crystal & system & functional & Hirshfeld atomic spin population of fluorine & Hirshfeld atomic spin population of chlorine \\
\hline
gaseous MoO2FCl⁻ & doublet, anion of: chlorofluorodioxomolybdenum & ωB97X-D3(BJ) & 0.07 & 0.07 \\